Calculated properties

PBEsol gives Hg substituting for Au in InAg3Au [R3m, no. 160] (under +1.5% of biaxial strain in the (0001) plane, 25% Hg) a unit-cell edge length a of 3.024 Å, a c lattice constant of 34.69 Å, an average distance from the dopant site to its 12 nearest neighbors of 2.959 Å and a ΔV/V (per-atom volumes) of 0.873 %.

PBEsol predicts that PtIrGeSi [Pmn21, no. 31] has a unit-cell edge length a of 3.594 Å, a cell parameter along the b axis of 5.484 Å, a c lattice constant of 6.098 Å, a ρ_calc of 13.49 g/cm^3, a mean nearest-neighbor separation of 2.432 Å and a minimum atomic pair distance r_min of 2.399 Å.

LDA predicts that Si substituting for Al in InAlGaScO6 [R3, no. 146] (1 in 4) has a unit-cell edge length a of 5.131 Å, a c lattice constant of 13.52 Å, an average distance from the dopant site to its 6 nearest neighbors of 1.821 Å and a ΔV/V (per-atom volumes) of 0.103 %.

PBEsol predicts that ordered InSb0.25As0.75 [P-43m, no. 215] has a unit-cell edge length a of 6.184 Å.

LDA gives Ga substituting for Ti in cubic TiSrO3 (1 in 8) a unit-cell edge length a of 3.854 Å, an average distance from the dopant site to its 6 nearest neighbors of 1.950 Å and a ΔV/V (per-atom volumes) of -0.041 %.

In experiments on H2NiO2 (P-3m1), a = 3.131, c = 4.608 Å (theophrastite). r2SCAN+rVV10 predicts that H2NiO2 [P-3m1] has a unit-cell edge length a of 3.114 Å and a c lattice constant of 4.429 Å.

PBEsol predicts that ordered In0.4Ga0.6As [R3m, no. 160] has a unit-cell edge length a of 4.123 Å, a c lattice constant of 50.65 Å, a ρ_calc of 5.434 g/cm^3, a mean nearest-neighbor separation of 2.484 Å and a minimum atomic pair distance r_min of 2.443 Å.

PBEsol predicts that Zr substituting for Sc (site 2 of 2) in InCdSc6 [P-6m2, no. 187] (1 in 18) has a unit-cell edge length a of 6.326 Å, a c lattice constant of 5.117 Å, an average distance from the dopant site to its 12 nearest neighbors of 3.135 Å and a ΔV/V (per-atom volumes) of -0.260 %.